With HSE06-D3(BJ)//r2SCAN+rVV10 with a ωB97M-V cluster correction, we obtain for the etch step (*Ge)2(*GeH)Ge(SH) + HCl(g) → (*Ge)2(*GeH)GeCl + H2S(g) (HCl replacing SH) on (2×1)-reconstructed Ge(100) surface with one SH/H pair on every dimer and all SH on the same side of the row (Ge with initial-state bonds to S at 2.27 Å and to Ge at 2.45, 2.46 and 2.51 Å, 2.27 Å bond cleaving, in a 1.28 nm² cell) (remark: r2SCAN+rVV10 missed its lab check on barriers) an activation barrier (from the adsorbed state) of 0.87 eV, a transition-state energy (relative to the separated reactants) of 0.56 eV and a reverse barrier (from the adsorbed products) of 0.98 eV.
With r2SCAN+rVV10, we obtain for the etch step SF4(g) → F (on 1 Ti) + SF3 (on 1 O), with the surface's Ti-O parted (SF4 breaking its S-F bond) on bare TiO₂ anatase (001) (simulation cell with a 1.28 nm² cross-section parallel to the surface) (remark: not checked against measurements; no saddle was found; the surface is metastable, as it has a lower form) an activation barrier (from the start of the path) of 0.00 eV.
Calculations on the etch step (*Si)2(*SiH)SiH + HCl(g) → (*Si)2SiHCl + *SiH2 (HCl breaking the Si-Si dimer bond; doped with P; P in place of a subsurface Si, two bonds from the site) on H/Si(100)-(2×1) with H-Si-Si-H dimers (computational cell spanning 1.18 nm² in the surface plane) with RPBE//r2SCAN+rVV10 (remark: r2SCAN+rVV10 missed its lab check on barriers; a state is metallic, and so sensitive to the k-mesh; for very heavy doping, and the dopant's effect is uncertain by about 0.1 eV) yield an activation barrier (from the adsorbed state) of 1.26 eV.
With rev-vdW-DF2//r2SCAN+rVV10, we obtain for the etch step (*N)SiF3 + HF(g) → *NH + SiF4(g) (HF breaking the last Si-N back bond, with a neighbouring group of the surface as the proton's relay; once the site has reacted with 2 HF) on amorphous Si3N4 with 4.3 NH2 and 4.3 NH per nm² (at the Si that starts bonded to F at 1.58, F at 1.58, F at 1.58 and N at 1.67 Å, whose 1.67 Å bond breaks, 1.16 nm² cell) (remark: r2SCAN+rVV10 missed its lab check on barriers; a higher saddle may lie on the way; its edge-sharing tetrahedra may be unusually reactive; one patch of a glass that a learned potential made; one site of one small amorphous model; the surface is metastable, as it has a lower form) an activation barrier (from an intermediate) of 2.45 eV and a transition-state energy (relative to the separated reactants) of 1.53 eV.
With r2SCAN+rVV10, we obtain for the reaction N-H* + GaCl3 → N-GaCl2* + HCl (first ligand exchange) on (101̄0) surface of GaN with one NH₂ group on each outermost gallium atom and one hydrogen atom on each outermost nitrogen atom (calculated in a cell of 0.99 square nanometers) (remark: this method missed its lab check on barriers) an activation barrier (from the adsorbed state) of 0.75 eV, a transition-state energy (relative to the separated reactants) of -1.70 eV, a reverse barrier (from the adsorbed products) of 0.96 eV and an overall barrier (largest rise from any state to a later one, desorption included) of 1.64 eV.
With rev-vdW-DF2//r2SCAN+rVV10, we obtain for the reaction AsH2C(CH3)3(g) → AsHC(CH3)3* + H* (dissociative adsorption; AsHC(CH3)3 goes to the In atom and H to the As atom) at a threefold atom at the trench's edge and the dimer atom that it bears (bare In and bare As) on clean β2(2×4)-reconstructed InAs(001) (cell cross-section 2.96 nm² parallel to the surface) (remark: r2SCAN+rVV10 missed its lab check on barriers) an activation barrier (from the adsorbed state) of 1.01 eV, a transition-state energy (relative to the separated reactants) of 0.20 eV and a reverse barrier of 0.92 eV.
Calculations on the ligand transfer O* + NbCl5 → O-NbCl4* + Cl*, which hands Cl to a top Al atom (originally bonded to 3 O) on clean a-Al₂O₃ (simulation cell with a 1.11 nm² cross-section parallel to the surface) with HSE06-D3(BJ)//r2SCAN+rVV10 (remark: not checked against measurements; a higher saddle may lie on the way; a ligand has nearly transferred in the adsorbed state; one patch of a glass that a learned potential made) yield an activation barrier (from the adsorbed state) of 0.81 eV.
Calculations on the reaction O-AlMe2* + AcOH → O-AlMe(OAc)* + CH4 (co-reactant's ligand exchange; following O-H* + AlMe3 → O-AlMe2* + CH4; the grafted Al is bonded to one O and one OH of the surface) on α-cristobalite SiO2(101) with 4.9 single silanols per nm² (1.63 nm² cell) with r2SCAN+rVV10 (remark: this method missed its lab check on barriers) yield an activation barrier (from the adsorbed state) of 0.34 eV, a transition-state energy (relative to the separated reactants) of -0.68 eV and a reverse barrier (from the adsorbed products) of 1.54 eV.
With r2SCAN+rVV10, we obtain for the etch step (*Si)3CH + Cl(g) → (*Si)3C• + HCl(g) (Cl• taking H) on 4H-SiC(000-1), with one H on each top C atom (0.98 nm² cell) (remark: this method missed its lab check on barriers; no saddle was found; on the hexagonally stacked one of this polytype's two terraces; semilocal DFT tends to lower or remove radicals' barriers; the gas has taken charge in one state, which semilocal DFT tends to put too low) an activation barrier (from the adsorbed state) of 0.95 eV.
Calculations on the etch step *Al + *NH + HF(g) + HF(g) → *Al-F + *NH-H + HF(g) (HF splitting its H-F bond over Al and NH, with a second HF as the proton's relay) on AlN(10-10), with one OH on each top Al and one H on each top N (0.93 nm² cell) with HSE06-D3(BJ)//r2SCAN+rVV10 (remark: not checked against measurements; a higher saddle may lie on the way; other bonds change too; the saddle covers only a later part of the step; the surface is metastable, as it has a lower form) yield an activation barrier (from the adsorbed state) of 0.85 eV, a transition-state energy (relative to the separated reactants) of -0.61 eV and an overall barrier (largest rise from any state to a later one, desorption included) of 1.50 eV.
Calculations on the reaction Si-H + CH3OH → Si-OCH3 + H2 of one molecule with one Si-H bond in a-Si:H (10% H, H₁₂Si₁₀₈ cell) (3-bond average, typical sites) with r2SCAN on r2SCAN+rVV10 geometries (remark: barely checked against measurements; a learned potential made the glass; probably about 0.2 eV too low, to judge by coupled cluster on molecules) yield an activation barrier (from the molecule's lowest state beside the bond) of 2.37 eV.
Calculations on the reaction Sn-O + H2O → Sn-OH + H-O of one molecule with one Sn-O bond in amorphous phase of SnO₂ (for one representative 2.04 Å Sn–O bond, attacked Sn coordinated by 7 O, leaving O by 3 Sn, at 109° and 133° to the breaking bond) with r2SCAN on r2SCAN+rVV10 geometries (remark: barely checked against measurements; a learned potential made the glass; other bonds change too; probably about 0.2 eV too low, to judge by coupled cluster on molecules; the search is unsure in glasses with a metal; includes the molecule's move from another atom, where it may react more easily) yield an activation barrier (from the molecule's lowest state beside the bond) of 1.69 eV.
Calculations on the etch step *Zn + *OH + HF(g) → *Zn-F + H2O(g) (HF turning OH into H2O, with its F going to Zn; once the site has reacted with 1 HF) on clean a-InGaZnO₄ (simulation cell with a 1.16 nm² cross-section parallel to the surface) with RPBE//r2SCAN+rVV10 (remark: not checked against measurements; a barrierless path may exist; one patch of a glass that a learned potential made; the saddle may be that of another motion) yield an activation barrier (from the adsorbed state) of 0.43 eV.
Calculations on the etch step *OH + *OH → *O + H2O(g) (H2O forming from OH and a neighbouring OH; once the site has reacted with 2 HBr) on pristine RuO₂(110) surface (simulation cell with a 1.18 nm² cross-section parallel to the surface) with RPBE//r2SCAN+rVV10 (remark: not checked against measurements; its electronic state is in doubt; r2SCAN+rVV10's magnetism here may be an artefact; the initial surface may have a lower form) yield an activation barrier of 1.88 eV and a reverse barrier (from the adsorbed products) of 1.06 eV.
Calculations on the ligand transfer F* + AlCl(CH3)2 → Cl* + AlF(CH3)2, which hands Cl to a top Al atom (originally bonded to 5 F; already with 2 Cl in place of as many F) on surface site with coordination number 5 on α-AlF₃(011̄2) (simulation cell with a 1.92 nm² cross-section parallel to the surface) with HSE06-D3(BJ)//r2SCAN+rVV10 (remark: r2SCAN+rVV10 missed its lab check on barriers; a higher saddle may lie on the way; a lower path may exist; other bonds change too; the barrier may be largely the molecule's release from another site) yield an activation barrier (from the adsorbed state) of 2.00 eV, a transition-state energy (relative to the separated reactants) of -0.16 eV and a reverse barrier (from the adsorbed products) of 0.61 eV.
Calculations on the etch step (*Ge)2(*GeH)Si(OH) + HF(g) + HF(g) → (*Ge)2(*GeH)SiF + HF(g) + H2O(g) (HF replacing OH, with a second HF as the proton's relay) on Si0.5Ge0.5(100), with OH on each dimer's Si and H on its Ge, on alternate sides of the row (at the Si that starts bonded to O at 1.66, Ge at 2.39, Ge at 2.39 and Ge at 2.46 Å, whose 1.66 Å bond breaks, 1.22 nm² cell) with HSE06-D3(BJ)//r2SCAN+rVV10 (remark: r2SCAN+rVV10 missed its lab check on barriers; one random arrangement of the alloy) yield an activation barrier (from the adsorbed state) of 1.09 eV and an overall barrier (largest rise from any state to a later one, desorption included) of 1.09 eV.
With RPBE//r2SCAN+rVV10, we obtain for the reaction Cl* + H* → HCl(g) (recombinative desorption) at two bonded surface atoms (In-Cl and N-H) on otherwise clean InN(10-10) (1.61 nm² cell) (remark: r2SCAN+rVV10 missed its lab check on barriers; no saddle was found) an activation barrier of 2.67 eV.
Calculations on the ligand transfer F* + AlCl3 → Cl* + AlFCl2, which hands Cl to a top Hf atom (originally bonded to 5 F and 1 O) on amorphous HfO₂ (6.7 F nm⁻²) (simulation cell with a 1.19 nm² cross-section parallel to the surface) with HSE06-D3(BJ)//r2SCAN+rVV10 (remark: r2SCAN+rVV10 missed its lab check on barriers; a higher saddle may lie on the way; one patch of a glass that a learned potential made; the barrier may be largely the molecule's release from another site; the saddle may be that of another motion; the surface is metastable, as it has a lower form) yield an activation barrier (from the adsorbed state) of 0.55 eV, a transition-state energy (relative to the separated reactants) of -1.69 eV, a reverse barrier (from the adsorbed products) of 0.45 eV and an overall barrier (largest rise from any state to a later one, desorption included) of 2.22 eV.
Calculations on the reaction GaCl3(g) → GaCl2* + Cl* (dissociative adsorption; GaCl2 goes to the Sb atom and Cl to the In atom) at two bonded surface atoms (bare In and bare Sb) on clean InSb(110) (1.80 nm² cell) with rev-vdW-DF2//r2SCAN+rVV10 (remark: r2SCAN+rVV10 missed its lab check on barriers) yield an activation barrier (from the adsorbed state) of 0.79 eV, a transition-state energy (relative to the separated reactants) of -1.08 eV and a reverse barrier of 0.42 eV.
Calculations on the ligand transfer F* + CH3COCl → Cl* + CH3COF, which hands Cl to a top Li atom (originally bonded to 5 F) on LiF (100) surface (simulation cell with a 1.18 nm² cross-section parallel to the surface) with HSE06-D3(BJ)//r2SCAN+rVV10 (remark: r2SCAN+rVV10 missed its lab check on barriers; a lower path may exist; the saddle may be that of another motion) yield an activation barrier (from the adsorbed state) of 1.27 eV, a transition-state energy (relative to the separated reactants) of 0.77 eV, a reverse barrier (from the adsorbed products) of 1.33 eV and an overall barrier (largest rise from any state to a later one, desorption included) of 1.27 eV.
With ωB97M-V//r2SCAN+rVV10, we obtain for the reaction H(g) + SiH2Cl* → SiH2* + HCl(g) (abstraction by a radical) at a surface C atom on diamond(001)-2×1, otherwise covered with H (H on an adjacent C, 1.01 nm² surface cell) (remark: r2SCAN+rVV10 missed its lab check on barriers) an activation barrier (from the adsorbed state) of 0.82 eV, a transition-state energy (relative to the separated reactants) of 0.86 eV, a reverse barrier (from the adsorbed products) of 0.61 eV and an overall barrier (largest rise from any state to a later one, desorption included) of 0.86 eV.
With HSE06-D3(BJ)//r2SCAN+rVV10, we obtain for the etch step *Ta + *OH + HF(g) + HF(g) → *Ta-F + HF(g) + H2O(g) (HF turning OH into H2O, with a second HF as the proton's relay) on Ta₂O₅ (amorphous, OH surface density 4.7/nm²) (at a site with one Ta that starts bonded to O at 1.88, O at 1.89, O at 1.90, O at 1.91 and O at 2.05 Å, 1.27 nm² cell) (remark: not checked against measurements; a barrierless path may exist; a higher saddle may lie on the way; a lower path may exist; one patch of a glass that a learned potential made; the surface is metastable, as it has a lower form) an activation barrier (from the adsorbed state) of 0.55 eV, a transition-state energy (relative to the separated reactants) of -0.80 eV, a reverse barrier (from the adsorbed products) of 0.74 eV and an overall barrier (largest rise from any state to a later one, desorption included) of 1.17 eV.
Calculations on the reaction WF6 → WF5* + F* (dissociative adsorption) on pristine InP(110) surface (cell cross-section 1.47 nm² parallel to the surface) with RPBE//r2SCAN+rVV10 (remark: r2SCAN+rVV10 missed its lab check on barriers) yield an activation barrier (from the adsorbed state) of 0.71 eV, a transition-state energy (relative to the separated reactants) of 1.10 eV, a reverse barrier of 0.61 eV and an overall barrier (largest rise from any state to a later one) of 1.10 eV.